Calculated properties

Task: estimate the r2SCAN+rVV10 result for NbTe4 [P4/ncc].
Answer: ΔH<sub>f</sub> -0.39 eV per atom

Task: estimate the DFT (r2SCAN) result for monoclinic TiBa<sub>2</sub>OF<sub>6</sub> [Cc, #9].
Answer: ΔH<sub>f</sub> -3.99 eV per atom

Task: estimate the DFT (r2SCAN) result for a random solid solution of Mn<sub>0.5</sub>V<sub>0.5</sub>B [Cmcm, #63].
Answer: ΔH<sub>f</sub> -0.64 eV per atom

Q: What does r2SCAN+rVV10 give for a random alloy of SiS1.5Se0.5 [Ibam]?
A: The ΔH<sub>f</sub> is -0.68 eV per atom.

Task: estimate the r2SCAN+rVV10 result for a random solid solution of W<sub>0.75</sub>Ta<sub>0.25</sub>Se<sub>2</sub> [P6<sub>3</sub>/mmc, #194].
Answer: ΔH<sub>f</sub> -0.69 eV per atom

Task: estimate the DFT (r2SCAN) result for a random alloy of BaFe0.5Ir1.5P2 [I4/mmm].
Answer: ΔH<sub>f</sub> -0.94 eV per atom

Task: estimate the DFT (r2SCAN) result for monoclinic HfSc<sub>5</sub>N<sub>5</sub> [C2/m, #12].
Answer: ΔH<sub>f</sub> -1.97 eV per atom

Task: estimate the r2SCAN+rVV10 result for orthorhombic CH<sub>3</sub>N<sub>5</sub>OZn [Pbcm, #57].
Answer: ΔH<sub>f</sub> -0.31 eV per atom